Calculated properties

| Compound | Space group | Method | Formation energy from the elements [eV atom⁻¹] |
|---|---|---|---|
| cubic CuFe$_{3}$N | Pm$\bar{3}$m, #221 | DFT-r2SCAN | 0.00 |
| hexagonal NaNi$_{2}$O$_{6}$Sr | P$\bar{6}$m2, #187 | DFT-r2SCAN | -1.42 |